Computed values

1. LaAu2AlSi (P4/nmm): r2SCAN orbital-resolved DOS at EF for La 5d (eV⁻¹ per La atom) 0.61, orbital-resolved DOS at EF for La 4f (eV⁻¹ per La atom) 0.093, orbital-resolved DOS at EF for Au 5d (eV⁻¹ per Au atom) 0.088, orbital-resolved DOS at EF for Al 3p (eV⁻¹ per Al atom) 0.28, orbital-resolved DOS at EF for Si 3p (eV⁻¹ per Si atom) 0.31
2. Ti3AuO (Pm-3m): r2SCAN orbital-resolved DOS at EF for Ti 3d (eV⁻¹ per Ti atom) 0.96, orbital-resolved DOS at EF for Au 5d (eV⁻¹ per Au atom) 0.098, orbital-resolved DOS at EF for O 2p (eV⁻¹ per O atom) 0.074
3. C1b MnAuSb: r2SCAN orbital-resolved DOS at EF for Mn 3d (eV⁻¹ per Mn atom) 0.29, orbital-resolved DOS at EF for Au 5d (eV⁻¹ per Au atom) 0.087, orbital-resolved DOS at EF for Sb 5s (eV⁻¹ per Sb atom) 0.023, orbital-resolved DOS at EF for Sb 5p (eV⁻¹ per Sb atom) 0.36
4. YPdCu2Ga4 (R-3m): r2SCAN orbital-resolved DOS at EF for Y 4d (eV⁻¹ per Y atom) 0.66, orbital-resolved DOS at EF for Pd 4d (eV⁻¹ per Pd atom) 0.22, orbital-resolved DOS at EF for Cu 3d (eV⁻¹ per Cu atom) 0.094, orbital-resolved DOS at EF for Ga 4s (eV⁻¹ per Ga atom) 0.034, orbital-resolved DOS at EF for Ga 4p (eV⁻¹ per Ga atom) 0.33
5. Bi2PtIrO8 (P2/m): r2SCAN orbital-resolved DOS at EF for Bi 6s (eV⁻¹ per Bi atom) 0.14, orbital-resolved DOS at EF for Bi 6p (eV⁻¹ per Bi atom) 0.031, orbital-resolved DOS at EF for Pt 5d (eV⁻¹ per Pt atom) 0.16, orbital-resolved DOS at EF for Ir 5d (eV⁻¹ per Ir atom) 0.30, orbital-resolved DOS at EF for O 2p (eV⁻¹ per O atom) 0.14
6. Y2PtAg (Pmc2_1): r2SCAN orbital-resolved DOS at EF for Y 4d (eV⁻¹ per Y atom) 0.80, orbital-resolved DOS at EF for Pt 5d (eV⁻¹ per Pt atom) 0.11, orbital-resolved DOS at EF for Ag 4d (eV⁻¹ per Ag atom) 0.034
7. TaNb8 (I4/mmm): r2SCAN orbital-resolved DOS at EF for Ta 5d (eV⁻¹ per Ta atom) 1.18, orbital-resolved DOS at EF for Nb 4d (eV⁻¹ per Nb atom) 1.19
8. Au6Zn5 (Immm): r2SCAN orbital-resolved DOS at EF for Au 5d (eV⁻¹ per Au atom) 0.065, orbital-resolved DOS at EF for Zn 3d (eV⁻¹ per Zn atom) 0.006
9. Sr2Pt3GaSn4 (P-4m2): r2SCAN orbital-resolved DOS at EF for Sr 4d (eV⁻¹ per Sr atom) 0.35, orbital-resolved DOS at EF for Pt 5d (eV⁻¹ per Pt atom) 0.23, orbital-resolved DOS at EF for Ga 4s (eV⁻¹ per Ga atom) 0.096, orbital-resolved DOS at EF for Ga 4p (eV⁻¹ per Ga atom) 0.23, orbital-resolved DOS at EF for Sn 5s (eV⁻¹ per Sn atom) 0.048, orbital-resolved DOS at EF for Sn 5p (eV⁻¹ per Sn atom) 0.39
10. Yb2Cr2C3 (C2/m): r2SCAN orbital-resolved DOS at EF for Yb 5d (eV⁻¹ per Yb atom) 0.24, orbital-resolved DOS at EF for Yb 4f (eV⁻¹ per Yb atom) 0.55, orbital-resolved DOS at EF for Cr 3d (eV⁻¹ per Cr atom) 0.82, orbital-resolved DOS at EF for C 2p (eV⁻¹ per C atom) 0.080
11. NbNi4Ga (C2/m): r2SCAN orbital-resolved DOS at EF for Nb 4d (eV⁻¹ per Nb atom) 0.76, orbital-resolved DOS at EF for Ni 3d (eV⁻¹ per Ni atom) 0.59, orbital-resolved DOS at EF for Ga 4s (eV⁻¹ per Ga atom) 0.096, orbital-resolved DOS at EF for Ga 4p (eV⁻¹ per Ga atom) 0.22
12. Rh7Sn (Fm-3m): r2SCAN orbital-resolved DOS at EF for Rh 4d (eV⁻¹ per Rh atom) 0.96, orbital-resolved DOS at EF for Sn 5s (eV⁻¹ per Sn atom) 0.13, orbital-resolved DOS at EF for Sn 5p (eV⁻¹ per Sn atom) 0.092